Crystal & Symmetry & System & Method & Remark & Volume [Å³/atom] \\
\hline
NiSiP2 & P-4m2, #115 & (001) plane strained biaxially by -0.5% & PBEsol & - & 16.4 \\
La4Ir3Zn & Pmm2, #25 & uniaxially strained by +4.5% along [100] & r2SCAN & - & 25.0 \\
Cd4AsSe2I & Fmm2 & - & HSE06 & - & 31.4 \\
AuCu4Ag2In2 & C2/m, #12 & - & PET-OMat-S (machine-learned potential) & - & 16.1 \\
Zr4N3 & R-3m, #166 & - & PET-MAD-S 1.6 (machine-learned potential) & - & 14.2 \\
Nb5Au2 & I4/mmm, #139 & - & r2SCAN & - & 17.8 \\
NbCo2Pb & Fm-3m, #225 & - & PBEsol & - & 14.7 \\
Al6AsP5 & Cm & -2% uniaxial strain along [001] & r2SCAN & - & 20.6 \\
Ru7Rh & P-6m2, #187 & - & MACE-MPA-0 (machine-learned potential) & - & 13.9 \\
Ag2MgSiO4 & I-4, #82 & - & r2SCAN & - & 12.9 \\
MnMoCo6Ga4 & I4/mmm, #139 & - & SevenNet-0 (machine-learned potential) & - & 12.2 \\
Cr3Ge & Fm-3m, #225 & (111) plane strained biaxially by +0.5% & LDA & doubtful & 11.5 \\